Simulation summary

- one P atom on free-standing monolayer h-BN with a single B vacancy whose 3 rim atoms are replaced by O: transition-state theory on HSE06-D3(BJ) on r²SCAN+rVV10 geometries (remark: not checked against measurements; bonds of the sheet break open; the atom probably desorbs more easily than it passes; assumes that the spin changes freely; rough, by a factor of ten or more; no tunnelling) log₁₀(k/s⁻¹) for through-sheet barrier crossing from the landing site at 25 °C -30.0, log₁₀(k/s⁻¹) for through-sheet barrier crossing from the landing site at 400 °C -7.5
- one Si atom on free-standing pristine monolayer h-BN: transition-state theory on r²SCAN+rVV10 (remark: not checked against measurements; bonds of the sheet break open; the atom probably desorbs more easily than it passes; assumes that the spin changes freely; rough, by a factor of ten or more; no tunnelling) log₁₀(k/s⁻¹) for through-sheet barrier crossing from the landing site at 25 °C -81.5, log10 k₀ (s⁻¹) for barrier crossing through the sheet from the landing site at 25 °C 11.0, log₁₀(k/s⁻¹) for through-sheet barrier crossing from the landing site at 400 °C -29.8, log10 k₀ (s⁻¹) for barrier crossing through the sheet from the landing site at 400 °C 11.2
- one Si atom on suspended 1H-WS2 monolayer with a closest-spaced top–bottom pair of S vacancies: transition-state theory on HSE06-D3(BJ) on r²SCAN+rVV10 geometries (remark: not checked against measurements; bonds of the sheet break open; rough, by a factor of ten or more; no tunnelling) log₁₀(k/s⁻¹) for through-sheet barrier crossing from the landing site at 25 °C -36.7, log₁₀(k/s⁻¹) for through-sheet barrier crossing from the landing site at 400 °C -9.1
- one Br atom on free-standing monolayer h-BN with a four-atom hole (one N and its three neighbours) whose 6 rim atoms each carry one H: transition-state theory on HSE06-D3(BJ) on r²SCAN+rVV10 geometries (remark: not checked against measurements; the atom probably desorbs more easily than it passes; rough, by a factor of ten or more; no tunnelling) log₁₀(k/s⁻¹) for through-sheet barrier crossing from the landing site at 25 °C -19.9, log₁₀(k/s⁻¹) for through-sheet barrier crossing from the landing site at 400 °C -2.5